Computed values

Crystal	Space group	System	Method	Remark	Result
gas-phase reaction MoOF3 + H2 → Mo(O)HF2 + HF	-	-	ωB97M-V//PBE0-D3(BJ)	not checked against measurements	single-step enthalpy of the transition state relative to separated reactants at 298 K 92.6 kJ/mol; single-step activation free energy from separated reactants at 298 K and 1 bar 131 kJ/mol; single-step activation free energy from separated reactants at 500 K and 1 bar 157 kJ/mol; single-step activation free energy from separated reactants at 700 K and 1 bar 183 kJ/mol
manganese at the coincidence-lattice interface of copper (111) with the titanium-terminated (111) face of TiN	-	area per solute 0.66 nm², supercell with 4:3 surface cells, rotation angle 30°, in-plane strains in TiN of -2.4% and -2.4%	RPBE	not checked against measurements; an idealized interface, with no sites tried inside the TiN	minimum segregation energy over all sites, relative to a substitutional site in bulk Cu (negative if bound) -0.04 eV
bulk CuCl2	C2/m	etch reaction CuCl2(s) + pyridine(g) → CuCl2(py)(g) (py = pyridine)	r²SCAN+rVV10	-	overall ΔE per removed atom 0.50 eV
gaseous Cu(tfac)2	-	tfac: trifluoroacetylacetonato	PBE0-D3(BJ)	-	shortest Cu–O bond distance between the central atom and a ligand 1.909 Å; max. Cu-O bond length (central atom to ligand) 1.912 Å; central Cu atomic charge from intrinsic atomic orbitals 1.29 e; Bader partial charge on the Cu centre 1.27 e
gaseous CoCp2⁺	-	singlet, cation of: bis(cyclopentadienyl)cobalt	ωB97X-D3(BJ)	-	ZPVE 4.720 eV
the reaction CH2CHCCH* → CH2CHCC* + H* on Ru(10-15)	-	-	rev-vdW-DF2	-	length of the breaking C-H bond in the transition state 1.53 Å; rigid-slab imaginary frequency at the first-order saddle point, given as a positive number 770 cm-1; net adsorbate charge at the transition state from Bader analysis -0.83 e; zero-point energy correction to the forward activation energy -0.10 eV
monolayer of BN atop a polar Al₂Se₃ monolayer isostructural with α-In₂Se₃	-	√7×√7 on √3×√3 cells, rotated by 11°, the polar layer strained to fit, the polar layer's dipole towards BN, which lies on its fourfold side	r²SCAN+rVV10	not checked against measurements	valence band maximum relative to the vacuum above (at 0.37 of the way from Γ to K in the supercell's folded zone) -5.008 eV; layer-projected weight of the valence band maximum (VBM) on layer 1 from the bottom 100 %; layer-projected weight of the valence band maximum (VBM) on layer 2 from the bottom 0.00 %; conduction band minimum relative to the vacuum above (at M in the supercell's folded zone) -2.919 eV; proportion of the conduction-band-edge state localised in layer 1 from the bottom 99 %; proportion of the conduction-band-edge state localised in layer 2 from the bottom 1 %
free-standing Hf₀.₅Zr₀.₅O₂ slab (parent phase: antipolar orthorhombic Pbca, orientation: (001), cation layers: 6)	-	-3% equibiaxial strain, adsorbate-free, plane-by-plane Hf/Zr alternation, hkl relative to a 10.0 × 5.2 × 5.1 Å cell	one-shot HSE06 on r²SCAN+rVV10 orbitals and geometries	not checked against measurements; the k-mesh can miss a band edge	E_vac − E_VBM averaged over both surfaces 7.65 eV; electron affinity averaged over both surfaces 2.71 eV; calculated energy band gap (counting any surface states) 4.94 eV
gas-phase reaction MoCl5(OtBu) → MoCl5 + OtBu	-	-	a collision-limit estimate on r²SCAN-D4//PBE0-D3(BJ)	not checked against measurements	upper-limit estimate of log10(k∞ / s⁻¹) at T = 200 °C -4.6; upper-limit estimate of log10(k∞ / s⁻¹) at T = 300 °C -0.4; upper-limit estimate of log10(k∞ / s⁻¹) at T = 400 °C 2.6
adatom of H on free-standing monolayer WS2 (2H) under 2% biaxial compression	-	-	hybrid DFT (HSE06)	such sites, shapes and spins missed their lab check	H height above the top atomic layer in charge state 0 1.10 Å; Bader charge of H for the defect in charge state 0 0.02 e; total spin magnetisation (q = -1) 0.0 Bohr magnetons; d(H–S) to the nearest neighbour at q = -1 1.43 Å; H height above the top atomic layer in charge state -1 1.14 Å; Bader charge of H for the defect in charge state -1 -0.07 e
zinc-blende GaP	F4̄3m	Gaᵢ center, charge 0, spin 1/2, about Cs symmetry, nucleus: P with 5 Ga at 2.37 to 2.62 Å, 2.43 Å from the atom with the most spin, mean of 2 alike	PBEsol on HSE06 geometries	this charge is never the stable one; the state is in doubt; the isotropic part lacks core polarization; in a test radical the isotropic part was over 25% off the all-electron value	isotropic hfcc a(³¹P) 183 MHz; anisotropic part of the ³¹P hyperfine tensor, (A∥ − a_iso)/2 7.97 MHz
CH₂CCH₂ + O → CH₂CCH + OH reaction with all species adsorbed on Mo(111)	-	-	RPBE//rev-vdW-DF2	not checked against measurements	ΔEr (each adsorbed species calculated separately) -0.16 eV
free pair of neutral fluorine and strontium atoms	-	lowest-energy state found, separate α and β spatial orbitals	scalar-relativistic r²SCAN	-	spin-squared expectation value ⟨S²⟩ at 0.45 Å 0.76; spin-squared expectation value ⟨S²⟩ at 0.5 Å 0.76; spin-squared expectation value ⟨S²⟩ at 0.6 Å 0.76; spin-squared expectation value ⟨S²⟩ at 0.7 Å 0.76; spin-squared expectation value ⟨S²⟩ at 0.8 Å 0.76; spin-squared expectation value ⟨S²⟩ at 0.9 Å 0.76
polar orthorhombic (Pca21) Hf0.5Zr0.5O2 with W on 12.5% of the cation sites and compensating vacancies on 6.25% of the cation sites	-	stress-free, one quasi-random Zr14Hf12W4O64 cell, single domain, axis 1 the long one and 3 along the polarization as counted from fluorite	DFT (LDA)	not checked against measurements; uncertain, as one strain is very soft; functionals disagree widely	33 component of the piezoelectric strain tensor d -38.6 pm/V
(101)-oriented α-cristobalite SiO₂ with a single-silanol surface concentration of 4.9 × 10¹⁴ cm⁻²	-	O atom (in Cl3H2HfO3Sn; bonded to H, Sn and Hf) of the adsorbed product of the step Sn-O-H* + HfCl4 → Sn-O-HfCl3* + HCl (earlier: SnCl4 binds at O-H and loses Cl as HCl, then H2O replaces the grafted group's Cl with OH, releasing HCl (three times)), surface concentration Γ = 0.61 nm⁻²	PBEsol ΔSCF on r²SCAN+rVV10 geometries	its lab check passed, but had no case like this; the product may have lower forms	BE(O 1s) relative to E_vac of the surface prior to adsorption (single-line experimental calibration) 538.51 eV; O 1s relative binding energy (substrate line set to zero) 0.56 eV
pristine CoSi₂(111) with its top three atomic layers stacked Si/Co/Si	-	etch step CCl4(g) → CCl3 (near the surface, with no covalent bond to it) + Cl (on 1 Co and 1 Si) (CCl4 breaking its C-Cl bond), surface area of 1.10 nm² per cell	r²SCAN+rVV10	not checked against measurements; the path was followed in a higher electronic state	product energy with respect to the separated reactants -1.00 eV
Ce-doped HfO₂ in the polar Pca2₁ phase, 12.5% of cation sites, with the dopants aggregated on neighbouring sites	-	cell and ions relaxed to zero stress, Hf₂₈Ce₄O₆₄ cell, single-domain state, 1 along the long axis, 3 along P measured from the fluorite phase	r²SCAN+rVV10	-	e33 (clamped-ion) 0.62 C m⁻²; e33 − e33^(0), with e33^(0) the clamped-ion term -2.19 C m⁻²; clamped-ion C33 438 GPa
the gas-phase reaction Al(CH3CH(CH3)O)(CH3)2 + Si(OH)(CH3)(OSiH3)2 → Al(OSi(CH3)(OSiH3)2)(CH3CH(CH3)O)(CH3) + CH4	-	second reactant: a molecular model of a silanol beside a methyl; surface modeled: a low-k organosilicate	transition-state theory with Eckart tunneling on r²SCAN-D4//ωB97X-D3(BJ)	not checked against measurements; overstated, as the saddle lies below the reactants	log10 of the bimolecular rate constant in cm³/(molecule·s) at 100 °C (high-pressure limit) -11.9; log10 of the bimolecular rate constant in cm³/(molecule·s) at 200 °C (high-pressure limit) -13.3; log10 of the bimolecular rate constant in cm³/(molecule·s) at 300 °C (high-pressure limit) -14.2; log10 of the bimolecular rate constant in cm³/(molecule·s) at 400 °C (high-pressure limit) -14.7
fluorine-on-oxygen substitutional defect in InGaZnO₄ (amorphous)	-	at an O site originally bonded to Ga at 1.93 Å, Zn at 1.95 Å, Ga at 1.97 Å	hybrid DFT (HSE06)	a learned potential made the glass; not checked against measurements; one site in one model; includes a lasting rearrangement of the glass	(+/-) defect level below the bottom of the conduction band -1.00 eV
B-doped wurtzite GaN with B on 8.33% of cation sites	-	(0001) growth plane, -2% biaxial strain, disorder represented by a single quasi-random Ga₄₄B₄N₄₈ supercell	DFT (LDA)	not checked against measurements	electromechanical coupling factor kt² 0.4 %
N dangling bond (backed by three Ga) with added H near the interface of Al2SiO5 on GaN(0001)	-	1.2 Å deep in GaN, interface 2, N-face (0001̄) GaN/Al₂SiO₅	DFT (r2SCAN)	one site in one model; a lower structure may be missing; not checked against measurements	binding energy (positive if bound) relative to interstitial H 5.1 Å into the GaN (Fermi level at the VBM of GaN) 2.41 eV; binding energy (positive if bound) relative to interstitial H 5.1 Å into the GaN (Fermi level at mid-gap of GaN) 3.25 eV; binding energy (positive if bound) relative to interstitial H 5.1 Å into the GaN (Fermi level at the CBM of GaN) 2.86 eV
sixth transition state in the aqueous cleavage of the Si-N bond of Si(NH2)3-N(CH3)SiH3 (a cluster model of SiCN) by HF with H3O⁺	-	3 further explicit waters, etchant at 1 mol/L, its parts already together, associative path; at this point: Si-N breaks	ωB97M-V/SMD//B3LYP-D4	-	Si–N(leaving group) Wiberg bond index 0.12; net atomic charge of the silicon centre from intrinsic atomic orbitals 1.82 e; IAO partial charge of the leaving nitrogen atom -0.84 e
gas-phase dissociative ionization e⁻ + SiMe2(OtBu) → SiMe(OtBu) + CH3⁺ + 2 e⁻	-	-	ωB97M-V//ωB97X-D3(BJ)	not checked against measurements	Eth (thermochemical, 0 K) 11.83 eV
diamond cubic Si	-	Al_{Si}–Oᵢ pair, lowest formation energy configuration for each q	DFT (r2SCAN)	one charge would lose its carrier to a band	(+/-) defect level above the top of the valence band -0.02 eV; linear pressure coefficient of ε(+1/-1) − E_VBM 23 meV/GPa; pressure coefficient of the depth of the (+1/-1) charge transition level below the conduction band edge -40 meV/GPa